Crystal; Functional; Remark; Result
single adatom of Nb at a step of type A (square microfacet) on Pd(111); transition-state theory on RPBE with PBEsol's prefactor; "the same calculation in r2SCAN+rVV10 missed its lab check on barriers; the adatom is metastable, as it's lower once it enters or rearranges the surface; the program warned about an electronic state; the slab's magnetism may be an artefact; the prefactor is assumed, and may be tenfold off; only a scale, as the barrier is under 3 kT"; "terrace hopping rate per path at 250 °C 4.3e+11 s⁻¹; terrace hopping rate per path at 400 °C 7.1e+11 s⁻¹"
single adatom of Ag at a step of type A (square microfacet) on Ru(0001); transition-state theory on PBEsol; the same calculation in r2SCAN+rVV10 missed its lab check on barriers; terrace hopping rate per path at 25 °C 5e+10 s⁻¹
a single Mn adatom at a close-packed step of Ir(100); transition-state theory on RPBE with r2SCAN+rVV10's prefactor; the same calculation in r2SCAN+rVV10 missed its lab check on barriers; "terrace hopping rate per path at 25 °C 9.2 s⁻¹; terrace hopping rate per path at 100 °C 2000 s⁻¹; terrace hopping rate per path at 250 °C 890000 s⁻¹; terrace hopping rate per path at 400 °C 2.6e+07 s⁻¹"
single Sn adatom at a densely packed step edge of Nb(110); transition-state theory on PBEsol; the same calculation in r2SCAN+rVV10 missed its lab check on barriers; "terrace hopping rate per path at 25 °C 1.3e+08 s⁻¹; terrace hopping rate per path at 100 °C 8.2e+08 s⁻¹; terrace hopping rate per path at 250 °C 6.9e+09 s⁻¹; terrace hopping rate per path at 400 °C 2.3e+10 s⁻¹"
single adatom of Bi at a step of type A (square microfacet) on Re(0001); transition-state theory on PBEsol with r2SCAN+rVV10's prefactor; "the same calculation in r2SCAN+rVV10 missed its lab check on barriers; only a scale, as the barrier is under 3 kT"; "terrace hopping rate per path at 25 °C 4.9e+10 s⁻¹; terrace hopping rate per path at 100 °C 8.5e+10 s⁻¹; terrace hopping rate per path at 250 °C 1.6e+11 s⁻¹; terrace hopping rate per path at 400 °C 2.3e+11 s⁻¹"
a single Bi adatom at a B step (with a triangular microfacet) of Zn(0001); transition-state theory on RPBE with r2SCAN+rVV10's prefactor; "the same calculation in r2SCAN+rVV10 missed its lab check on barriers; the adatom is metastable, as it's lower once it enters or rearranges the surface; only a scale, as the barrier is under 3 kT"; "terrace hopping rate per path at 25 °C 1.5e+11 s⁻¹; terrace hopping rate per path at 100 °C 2.3e+11 s⁻¹; terrace hopping rate per path at 250 °C 3.8e+11 s⁻¹; terrace hopping rate per path at 400 °C 5e+11 s⁻¹"
a single Al adatom at a B step (with a triangular microfacet), with Mg in every second site of its edge, of Al(111); transition-state theory on RPBE with r2SCAN+rVV10's prefactor; "the same calculation in r2SCAN+rVV10 missed its lab check on barriers; the added element's arrangement is assumed"; terrace hopping rate per path at 25 °C 1.1e+11 s⁻¹
adsorbed Pd monomer at a type-B step (triangular microfacet) on Rh(111); transition-state theory on PBEsol; "the same calculation in r2SCAN+rVV10 missed its lab check on barriers; only a scale, as the barrier is under 3 kT"; terrace hopping rate per path at 400 °C 1.3e+11 s⁻¹